In3Zr10Sb3 (No. 189) | DFT (r2SCAN) | shear elastic modulus: 55 GPa | Young's modulus of elasticity: 141 GPa
Bi3SbO7 (No. 63) | a fit to the RPA's screening (on r2SCAN's bands) | screening wave vector: 1.33 Å⁻¹
RbAg2AsS4 (I222) | r2SCAN+rVV10 | average volume per atom: 24.0 Å³ per atom
CuGd3O6 (No. 2), temperature: 300 | Boltzmann equation in r2SCAN+U (remark: without scattering by spins) | κ_l,avg at T = 300 K from r²SCAN+U: 3.63 W/m-K | r2SCAN+U BTE phonon thermal conductivity κ_ph in the direction of poorest heat conduction at 300 K: 3.02 W/m-K | r2SCAN+U Boltzmann-transport phonon thermal conductivity anisotropy factor (highest/lowest direction) at T = 300 K: 1.33